Calculated properties

PBEsol ΔSCF on r²SCAN+rVV10 geometries gives a Nb atom (bonded to H and 5 Cl) of intact adsorbed NbCl5 on Si(100)-(2×1):H with H–Si–Si–H dimers (surface coverage 0.85 nm⁻²) (remark: its lab check passed, but had no case like this; its calibration, in a metal, may not carry over; less sure, as electrons probably drifted into a level that the hole pulls down; less sure for a transition metal in a compound) a core-level Nb 3d5/2 binding energy (from the vacuum level of the adsorbate-free surface, calibrated to one measured line) of 211.69 eV.